{"compound": "CsSiSe₃", "space_group": "P-1", "method": "BLYP", "remark": "doubtful: it includes the strain energy of another functional's geometry", "ΔEf [eV/atom]": -0.73}
{"compound": "LaIn₂BiTe₃S", "space_group": "Pm", "method": "r²SCAN+SOC", "ΔEf [eV/atom]": -0.77}
{"compound": "LaTi₅Al₄", "space_group": "P4/mmm", "method": "mBEEF", "remark": "doubtful: it includes the strain energy of another functional's geometry", "ΔEf [eV/atom]": -0.17}
{"compound": "Li₂NaZnF₆", "space_group": "Fm-3m", "method": "PBEsol", "ΔEf [eV/atom]": -2.14}
{"compound": "LaNi₂P₂", "space_group": "I4/mmm", "method": "PBEsol", "ΔEf [eV/atom]": -1.08}
{"compound": "YPdRhGe₂", "space_group": "I-4m2", "method": "PBEsol", "ΔEf [eV/atom]": -0.86}
{"compound": "TiSn₂Se₆", "space_group": "C2/m", "method": "PET-OMat-S (machine-learned potential)", "remark": "doubtful: it includes the strain energy of another functional's geometry", "ΔEf [eV/atom]": -0.54}
{"compound": "ZnPdAu₆", "space_group": "I4/mmm", "method": "LDA", "remark": "doubtful: it includes the strain energy of another functional's geometry", "ΔEf [eV/atom]": -0.11}
{"compound": "SrZrP₂O₈", "space_group": "C2/m", "method": "MACE-MPA-0+D3(BJ) (machine-learned potential)", "ΔEf [eV/atom]": -3.03}
{"compound": "LaB₂C₂", "space_group": "P4/mbm", "method": "MS-B86bl", "ΔEf [eV/atom]": -0.50}
{"compound": "Pt₆Ge₂Si", "space_group": "P-62m", "method": "optPBE-vdW", "ΔEf [eV/atom]": -0.40}
{"compound": "Sr₂CuIrIn₄", "space_group": "Amm2", "method": "vdW-DF2", "ΔEf [eV/atom]": -0.37}